Calculated properties

When lithium ozonide (LiO$_{3}$) (Imm2, No. 44) (compare: mixture) is calculated with PBE against the same mixture, the energy in PBE above the mixture of its competing phases is 82 meV per atom.